CFK3O3 [R-3c, #167] by r2SCAN → electron Fröhlich coupling constant 4.33, Eb (electron polaron) 183 meV, effective mass of the electron polaron 1.7 m0, Fröhlich coupling constant α for holes 13.8, effective longitudinal optical phonon frequency 40 meV